Calculated properties

| Crystal | Space group | Case | Method | Remark | Result | experiment |
|---|---|---|---|---|---|---|
| chalcopyrite GaAgSe2 | #122 | temperature: 300 | Boltzmann equation in r²SCAN+rVV10 | - | isotropically averaged lattice contribution to the thermal conductivity at 300 K (vdW-corrected r2SCAN) 0.68 W/m·K; lowest principal lattice thermal conductivity at 300 K from the phonon Boltzmann equation with r2SCAN force constants 0.62 W/m·K; highest-to-lowest directional ratio of lattice thermal conductivity κ_l at 300 K obtained by solving the BTE with r2SCAN force constants 1.13; average phonon broadening relative to mode frequency at 300 K from the BTE with the r2SCAN functional 5.55 %; off-diagonal share of the lattice thermal conductivity at 300 K from r2SCAN Boltzmann transport 19.72 % | thermal conductivity = 0.011 W/(cm K) (chalcopyrite, single crystal) |
| rhombohedral InAuO2 | #166 | temperature: 300 | Boltzmann equation in r²SCAN+rVV10 | - | isotropically averaged lattice contribution to the thermal conductivity at 300 K (vdW-corrected r2SCAN) 25.8 W/m·K; lowest principal lattice thermal conductivity at 300 K from the phonon Boltzmann equation with r2SCAN force constants 21.01 W/m·K; highest-to-lowest directional ratio of lattice thermal conductivity κ_l at 300 K obtained by solving the BTE with r2SCAN force constants 1.69; average phonon broadening relative to mode frequency at 300 K from the BTE with the r2SCAN functional 1.05 %; off-diagonal share of the lattice thermal conductivity at 300 K from r2SCAN Boltzmann transport 0.32 % | - |
| Ru2NbIn | Fm-3m | temperature: 300 | Boltzmann equation in r²SCAN+rVV10 | without scattering by electrons | isotropically averaged lattice contribution to the thermal conductivity at 300 K (vdW-corrected r2SCAN) 21.5 W/m·K; lowest principal lattice thermal conductivity at 300 K from the phonon Boltzmann equation with r2SCAN force constants 21.48 W/m·K; highest-to-lowest directional ratio of lattice thermal conductivity κ_l at 300 K obtained by solving the BTE with r2SCAN force constants 1.00 | - |
| cubic BiRbCs2Te3 | #198 | temperature: 300 | Boltzmann equation in r²SCAN+rVV10 | - | isotropically averaged lattice contribution to the thermal conductivity at 300 K (vdW-corrected r2SCAN) 0.15 W/m·K; lowest principal lattice thermal conductivity at 300 K from the phonon Boltzmann equation with r2SCAN force constants 0.15 W/m·K; highest-to-lowest directional ratio of lattice thermal conductivity κ_l at 300 K obtained by solving the BTE with r2SCAN force constants 1.00; average phonon broadening relative to mode frequency at 300 K from the BTE with the r2SCAN functional 7.05 %; off-diagonal share of the lattice thermal conductivity at 300 K from r2SCAN Boltzmann transport 60.96 % | - |